DFT results

Crystal	Case	Functional	Remark	Stable charge state at the VBM of 4H-SiC [e]	Stable charge state at the CBM of 4H-SiC [e]
S_C defect near the polar-face SiO2/4H-SiC interface	1.2 Å into the 4H-SiC from interface 1, the Si face, (0001), of 4H-SiC against SiO2, at a site bonded to 4 Si	TASK	one site in one model; shallow levels aren't counted	2	0.00